When Na3YHg4 (Im-3m) is calculated with DFT-r2SCAN, the formation energy is -0.29 eV atom⁻¹.
When Y3Sc4Pb3C2 (I4/mmm) is calculated with DFT-r2SCAN, the formation energy is -0.82 eV atom⁻¹.
When ordered Ba0.5Sr0.5Sn3 (P-6m2) is calculated with DFT-r2SCAN, the formation energy is -0.43 eV atom⁻¹.
We ran DFT-HSE06 on PbPtO2 (Imma) and found that its formation energy is -0.78 eV atom⁻¹.
When ZnSnPo2 (P3m1) is calculated with r2SCAN+rVV10, the formation energy is -0.15 eV atom⁻¹.
When WB2O6 (Cm) is calculated with r2SCAN+rVV10, the formation energy is -2.40 eV atom⁻¹.
We ran DFT-r2SCAN on Rh2Pd2Be3Al (P4/mmm) and found that its formation energy is -0.71 eV atom⁻¹.
When ScVGe (P4/nmm) is calculated with DFT-r2SCAN, the formation energy is -0.69 eV atom⁻¹.
We ran DFT-r2SCAN on CaNbO3(OH) (Pca21) and found that its formation energy is -2.74 eV atom⁻¹.
We ran DFT-r2SCAN on dysprosium dihydride (Fm-3m) and found that its formation energy is -0.80 eV atom⁻¹. When it is measured, the formation enthalpy is -52.7 kcal/mol (from dissociation pressures).
We ran DFT-r2SCAN on ordered NaCaBr1.5Cl1.5 (R3) and found that its formation energy is -2.28 eV atom⁻¹.
We ran r2SCAN+rVV10 on BaSn2S5 (Fd-3m) and found that its formation energy is -0.98 eV atom⁻¹.
When AuSiP (R3m) is calculated with DFT-HSE06, the formation energy is -0.23 eV atom⁻¹.
When AlTeBr3Cl4 (P213) is calculated with r2SCAN+D4, the formation energy is -1.08 eV atom⁻¹.
When K3Ag3Sb2 (R-3m) is calculated with r2SCAN+rVV10, the formation energy is -0.40 eV atom⁻¹.
When RaBaPt2 (P-6m2) is calculated with DFT-PBEsol, the formation energy is -0.68 eV atom⁻¹.
When MnBe3 (P4/mmm) is calculated with DFT-r2SCAN, the formation energy is -0.11 eV atom⁻¹.
We ran DFT-r2SCAN on Ba2PbB6O12 (R-3c) and found that its formation energy is -2.68 eV atom⁻¹.
When AgB2 (P-6m2) is calculated with DFT-PBEsol, the formation energy is 0.62 eV atom⁻¹.
We ran rev-vdW-DF2 on Se5S (C2/c) and found that its formation energy is 0.07 eV atom⁻¹.
We ran r2SCAN+rVV10 on rocksalt yttrium bismuthide and found that its formation energy is -1.14 eV atom⁻¹. In experiments on it, the formation enthalpy is -44 kcal/mol, or -0.954 eV/atom (NaCl type).
We ran DFT-r2SCAN on KTl3SnS3 (Cc) and found that its formation energy is -0.62 eV atom⁻¹.
We ran rev-vdW-DF2 on Pb3I4Br2 (R-3m) and found that its formation energy is -0.72 eV atom⁻¹.
We ran DFT-r2SCAN on SrCdIn (Pnma) and found that its formation energy is -0.52 eV atom⁻¹.